DFT results

| Crystal | Space group | System | Method | Remark | Result |
|---|---|---|---|---|---|
| an N vacancy near the interface of Si3N4 on the polar faces of GaN | - | 1.4 Å into the GaN from interface 1, the Ga face, (0001), of GaN against Si3N4 | HISS | one site in one model; the defect moves or rebonds away from this site; the same calculation in HSE06 missed its lab check | defect transition level (+1/-1) above EV of GaN 3.06 eV |
| wurtzite GaN | P63mc | Nb on Ga's site, charge +1, 1 unpaired electron | r2SCAN meta-GGA | - | Nb displacement from the ideal lattice site 0.11 Å |